Compound  System  Method  Remark  Harm. freq. [cm^-1]
OH-terminated α-cristobalite SiO2(101) with 4.9 single Si-OH groups per nm²  band of the O-H stretch of OH bonded to Hf and Si (one mode per cell) at the reacting site after the step O-HfCl2(OH)* + H2O → O-HfCl(OH)2* + HCl (earlier: HfCl4 binds at O-H and loses Cl as HCl, then H2O replaces the grafted group's Cl with OH, releasing HCl), cell area 1.6 nm²  GGA-PBEsol  such values missed their lab check in r2SCAN+rVV10; the product may have lower forms  3590